Calculated properties

AgBiCd2Se4 [P3m1] was studied in hybrid DFT (HSE06), where its theoretical least direct gap equals 1.38 eV.
RbGeCl3 [Ama2] was studied in HSEsol, where its magnetic moment equals 0.00 μB/atom.
NaCl [P4_2/mnm] was studied in DFT-PBE, where its density equals 1.52 g/cm³, its energy above competing phases equals 66 meV/atom and its cohesive energy equals 3.04 eV/atom. Measurements on NaCl (Fm-3m) find a density of 2.16 g/cm³ (300 K) and a cohesive energy of 640.15 kJ/mol (enthalpy of atomisation at 298 K).
VCrLiS3 [Fddd] was studied in DFT (r2SCAN), where its formation energy equals -1.25 eV/atom.
Within DFT-PBE, NbNaB4 [Cmmm] is found to have a density of 4.12 g/cm³, an energy above competing phases of 413 meV/atom, a cohesive energy of 5.49 eV/atom and a states at Fermi level of 0.32 per eV per atom.
Nb2MgB5 [Cmcm] was studied in DFT-PBE, where its magnetic moment equals 0.00 μB/atom.
Within r²SCAN+rVV10, NaVMoO6 [Cm] is found to have a volume of 12.6 Å³/atom.
Within hybrid DFT (HSE06), SiPN3 [Cc] is found to have a formation energy of -0.74 eV/atom.